Simulation summary

[r2SCAN] Ti3CuZn12 (space group P4/mmm): dNN(Cu–Zn) = 2.59 Å, smallest zinc–zinc separation d_min = 2.59 Å, dNN(Ti–Zn) = 2.71 Å
[r2SCAN] intermetallic Nb6MoFe (space group I4/mmm): dNN(Nb–Fe) = 2.76 Å, dNN(Nb–Mo) = 2.76 Å, smallest niobium–niobium separation d_min = 2.83 Å
[r2SCAN] intermetallic Au2GaAl6 (space group Immm): dNN(Au–Al) = 2.58 Å, dNN(Ga–Al) = 2.61 Å
[r2SCAN] intermetallic CaRhZn (space group Pnma): dNN(Rh–Zn) = 2.54 Å, dNN(Ca–Rh) = 2.99 Å
[r2SCAN] intermetallic SrZnIn6 (space group P4/mmm): smallest indium–indium separation d_min = 2.76 Å, dNN(Zn–In) = 2.89 Å, dNN(Sr–In) = 3.78 Å
[r2SCAN+rVV10] strontium lanthanum scandium telluride Sr3La3ScTe8 (space group R-3m): dNN(Sc–Te) = 3.03 Å, dNN(La–Te) = 3.22 Å, dNN(Sr–Te) = 3.26 Å
[r2SCAN] sodium uranium titanium sulfide NaUTiS4 (space group Imma): dNN(Ti–S) = 2.50 Å, dNN(Na–S) = 2.66 Å, dNN(U–S) = 2.71 Å
[r2SCAN] intermetallic Fe2RhPt2 (space group C2/m): smallest iron–iron separation d_min = 2.60 Å, dNN(Fe–Pt) = 2.62 Å, dNN(Fe–Rh) = 2.65 Å